Computed values

SnO2, sheet, +2% uniaxial strain in its plane, at right angles to a shortest lattice vector
functional: GGA-PBE
VBM depth below vacuum: 8.27 eV

BaSrTiO$_4$ (barium strontium titanium oxide) [I4mm]
functional: LDA+U
calculated lowest direct band-gap energy E$_{dir}$: 2.366 eV

germanium monoselenide, 2D sheet, isotropic in-plane strain of +0.8%
functional: GGA-PBE
VBM depth below vacuum: 4.61 eV

tungsten disulphide, 2D sheet, uniaxially strained by +3% along a shortest lattice vector
functional: GGA-PBE
density of states N(E) averaged over approximately E$_F$ ± 0.2 eV: 0.331 states/eV per atom
E(ε) − E(0): 7.753 meV/atom
2D uniaxial stress σ (positive in tension): 2.673 N/m